First-principles data

With PBE+D3(BJ), we obtain for tetradymite-type Sb2SeTe2 ((0001) biaxial strain, ε∥ = +2%) a theoretical energy gap between occupied and unoccupied states of 0.068 eV.